When the (100) surface of Ba₃Al₂GeSi in Imm2, no. 44 (d_slab = 10.7 Å) is calculated with HSE, the average DOS within approximately ±0.2 eV of the Fermi level is 0.721 states/eV per atom. When the (110) surface of Sr₂Pt₂GaAl intermetallic in Ibam, no. 72 (d_slab = 11.4 Å) is calculated with BEEF-vdW, the average DOS within approximately ±0.2 eV of the Fermi level is 0.604 states/eV per atom. When the (101) surface of Y₅PdCu₄ intermetallic in P4/mmm, no. 123 (d_slab = 10.1 Å) is calculated with GGA-PBEsol, the average DOS within approximately ±0.2 eV of the Fermi level is 0.760 states/eV per atom. When the (11-20) surface of Au2CuSn3 in P6322 (11.1 Å film) is calculated with HISS, the average DOS within approximately ±0.2 eV of the Fermi level is 0.367 states/eV per atom. When the (001) surface of rhodium zinc boride (Rh₆Zn₅B) in Immm, no. 71 (d_slab = 18.4 Å) is calculated with vdW-DF2, the average DOS within approximately ±0.2 eV of the Fermi level is 0.573 states/eV per atom. When sodium silver gold telluride (Na₂AgAuTe₂) in P6̄m2, no. 187 is calculated with HSE, the average DOS within approximately ±0.2 eV of the Fermi level is 0.017 states/eV per atom. We ran optB86b-vdW on scandium hafnium nitride (ScHf₂N₃) in P3̄m1, no. 164 and found that its average DOS within approximately ±0.2 eV of the Fermi level is 0.254 states/eV per atom. When the (100) surface of Nb₅Sn intermetallic in Cmmm, no. 65 (d_slab = 6.9 Å) is calculated with EV93, the average DOS within approximately ±0.2 eV of the Fermi level is 1.093 states/eV per atom. When the (11-20) surface of HgP2 in P63/mmc (8.2 Å film) is calculated with GGA-PBEsol (remark: doubtful), the average DOS within approximately ±0.2 eV of the Fermi level is 0.219 states/eV per atom. We ran HSE on the (110) surface of L21 ScPd₂Ga (d_slab = 20.0 Å) and found that its average DOS within approximately ±0.2 eV of the Fermi level is 0.406 states/eV per atom. When the (112̄0) surface of YNi₂In intermetallic in R3̄m, no. 166 (d_slab = 6.6 Å) is calculated with HLE17, the average DOS within approximately ±0.2 eV of the Fermi level is 0.691 states/eV per atom. When a sheet of Pd5SnSe2 in I4/mmm (1 layer) is calculated with rev-vdW-DF2 (remark: doubtful), the average DOS within approximately ±0.2 eV of the Fermi level is 0.485 states/eV per atom.